Computed values

K2PrBiS4 (No. 10) by r2SCAN+rVV10 → effective electron mass in the b direction 0.21 mₑ, conduction-band effective mass 3° off the bc-plane normal 0.87 mₑ, effective mass mn* for electrons 3° away from the c axis 2.1 mₑ
MgInTiS4 (No. 74) by DFT (r2SCAN) → electron effective mass along the a axis 0.50 mₑ, effective electron mass in the b direction 1.5 mₑ, electron effective mass along the c axis 1.7 mₑ
SrTmSi4N7 (No. 186) by DFT (r2SCAN) → mn* parallel to the (001) plane 0.45 mₑ, electron effective mass along the c axis 0.64 mₑ
Y2(SO4)3 (No. 15) by DFT (r2SCAN) → conduction-band effective mass 27° off the bc-plane normal 4.8 mₑ, effective mass mn* for electrons 27° away from the c axis 5.6 mₑ, effective electron mass in the b direction 9.9 mₑ
NiInF6 (P-1) by r2SCAN+U → effective electron mass at 2° to the [10−1] direction 3.2 mₑ, effective electron mass at 12° to the [111] direction 9.9 mₑ
Cs2NaAu3(CN)6 (P63/mmc) by DFT (r2SCAN) → mn* parallel to the (001) plane 0.31 mₑ, electron effective mass along the c axis 2.5 mₑ
Rb2CuAsO4 (No. 11) by DFT (r2SCAN) → electron effective mass me* at 15° from the (001) normal 0.53 mₑ, effective electron mass in the b direction 0.69 mₑ, me* at 15° from a 0.82 mₑ
SrGa2SnO6 (R-3) by DFT (r2SCAN) → mn* parallel to the (001) plane 0.33 mₑ, electron effective mass along the c axis 0.46 mₑ